First-principles data

yttrium thiophosphate (YPS4) in P-1, no. 2 / r2SCAN+rVV10 / gap slope with pressure: -87.7 meV/GPa / calculated gap slope with log volume: 1.71 eV / calculated least direct gap slope with log volume: 2.20 eV / hydrostatic bulk modulus: 19.6 GPa